Computed values

NbWMo₆ in P4/mmm, no. 123, Mn incorporated on the W sublattice, 1/4 substitution; GGA-PBEsol; substitution energy E_sub: 0.74 eV
TiMoN₂ in P3̄m1, no. 164, (101̄0) slab, 4.9 Å thick film; GGA-PBEsol; electron work function: 4.38 eV